DFT results

- TaNb3C4 in Pm-3m: DFT (LDA) (remark: doubtful: it includes the strain energy of another functional's geometry) excess enthalpy over a mechanical mixture of Fm-3m NbC and Fm-3m TaC -1.307 meV per atom